Simulation summary

## Al6Ga3Ba2 in P-62m, No. 189
r2SCAN results
mean interband ε2 from 800 to 2500 nm: 34

## In2RuSc in Cmcm, No. 63
r2SCAN results
mean interband ε2 from 800 to 2500 nm: 24

## La2PtSi3 in Fmmm
r2SCAN results
mean interband ε2 from 800 to 2500 nm: 18

## AgTi2ZrN in P4/mmm, No. 123
r2SCAN results
mean interband ε2 from 800 to 2500 nm: 29